one Cl atom replacing one O atom in amorphous In-Ga-Zn oxide (In:Ga:Zn atomic ratio 1:3:6), mean over sites; HISS (remark: a learned potential made the glass; not checked against measurements); incorporation energy of ½Cl2 into the O vacancy (initial charge 0, final charge +1, Fermi energy at the CBM, negative if exothermic): -1.73 eV; incorporation energy of ½Cl2 into the O vacancy (initial charge +2, final charge +1, Fermi energy at the CBM, negative if exothermic): -2.86 eV
e + SiF2Cl → F + SiFCl+ + 2e (dissociative ionization, gas phase); ωB97M-V//ωB97X-D3(BJ) (remark: not checked against measurements); 0 K thermochemical limit for the reaction: 14.51 eV
amorphous InGaZnO4, O atom (neighbours Ga at 1.86 Å (which has 5 O), In at 2.02 Å (6 O), In at 2.11 Å (6 O)), defect-free, quenched sample 6, 1 eV broadening, energy scale calibrated to ZnO's measured peak; r2SCAN with a full core hole (remark: such values missed their lab check; a learned potential made the glass); O K-edge onset energy (σ = 0.25 Mb): 531.69 eV; O K-edge absorption centroid position in the 528–548 eV window: 538.65 eV; location of the 1st of 4 maxima in the O K-edge absorption cross-section: 532.9 eV; hν at the 2nd of 4 O K-edge absorption maxima: 537.1 eV; O K-edge XANES peak position (peak 3 of 4): 538.7 eV; O K-edge XANES peak energy (peak 4 of 4): 545.9 eV
Ta2N (space group P-31m), dissolved Au, rich limits set by the pure elements or spontaneous vacancies, ignoring other compounds; optB86b-vdW on r2SCAN geometries (remark: the same calculation in r2SCAN missed its lab check); Ta-rich equilibrium activation enthalpy of diffusion via V_Ta, with its most stable site as the zero of energy: 5.98 eV; activation energy for Ta-vacancy-mediated diffusion at equilibrium under N-rich conditions, referenced to the most stable site: 4.43 eV
C-type (bixbyite) In2O3(111) without adsorbates, O atom (in C5H7O2; bonded to C, and to In of the surface; one of 2 alike) of reacted acetylacetone (enol) (split into C5H7O2 (on In) and H (on O)), coverage 0.56 per nm²; r2SCAN+rVV10 (remark: other products may be lower); O-C bond distance: 1.27 angstrom; O–In bond length to the surface: 2.20 angstrom; z − z(top heavy atom of the adsorbate-free surface): 0.9 angstrom
the reaction SiBr2I* → SiBrI* + Br* on Si-terminated tetragonal WSi2(112); rev-vdW-DF2 (remark: the saddle is mainly another motion than the bond's breaking); Si-Br separation at the saddle point for the dissociating bond: 2.46 angstrom; transition-state imaginary-mode wavenumber with immobile slab atoms, sign dropped: 4 cm⁻¹; q_Bader(ads) at the TS: -0.40 e; ZPE difference between transition state and initial state: -0.02 eV
gas-phase reaction HfCp2Cl2 + SiH(NH2)3 → HfHCpCl2 + Si(NH2)3(cyclo[CHCHCHCHCH]), second reactant: a molecular model of a hydride on nitride; surface modeled: silicon nitride; transition-state theory with Eckart tunneling on PW6B95-D3(BJ)//ωB97X-D3(BJ) (remark: not checked against measurements); log10 k_HPL at 100 °C (k in cm³/molecule/s): -39.4; log10 k_HPL at 200 °C (k in cm³/molecule/s): -34.5; log10 k_HPL at 300 °C (k in cm³/molecule/s): -31.2; log10 k_HPL at 400 °C (k in cm³/molecule/s): -28.9
gold in place of an palladium atom in amorphous Pd78Cu6Si16, mean over sites; RPBE on r2SCAN geometries (remark: not checked against measurements; a learned potential made the glass; sites were chosen for an easy hop of the host's atom); binding energy to a neighboring Pd vacancy (positive = attractive): 0.09 eV